Computed values

Compound  Symmetry  Functional  Atomic volume [Å3/atom]
Ir2Nb3Ta3  R32  MACE-MPA-0 (machine-learned potential)  17.2
SnPb5Si2  I-4  vdW-DF-cx  35.3